DFT results

the reactant complex of the gas-phase ligand exchange TaBr5 + Al(N(CH3)2)3 → Ta(N(CH3)2)Br4 + Al(N(CH3)2)2Br, singlet
functional: PW6B95-D3(BJ)//ωB97X-D3(BJ)
remark: not checked against measurements
H<sub>rel</sub> (298 K, separated reactants as zero): -48.0 kJ/mol

the reactant complex of the gas-phase ligand exchange RuCl4 + SiH(CH3)3 → RuHCl3 + SiCl(CH3)3, singlet
functional: r2SCAN-D4//ωB97X-D3(BJ)
remark: not checked against measurements; a ground state's spin is unsure
H<sub>rel</sub> (298 K, separated reactants as zero): -46.7 kJ/mol

Mo(OH)<sub>3</sub>F<sub>3</sub>···H<sub>2</sub>O precursor complex on the gas-phase protolysis pathway to Mo(OH)<sub>4</sub>F<sub>2</sub> + HF, singlet
functional: PW6B95-D3(BJ)//ωB97X-D3(BJ)
remark: not checked against measurements
H<sub>rel</sub> (298 K, separated reactants as zero): -44.4 kJ/mol

product complex of the gas-phase ligand exchange Mo(CH2CHCH2)Cp(CO)2 + TiCl4 → MoCpCl(CO)2 + Ti(CH2CHCH2)Cl3, singlet
functional: ωB97M-V//ωB97X-D3(BJ)
remark: not checked against measurements
H<sub>rel</sub> (298 K, separated reactants as zero): 22.9 kJ/mol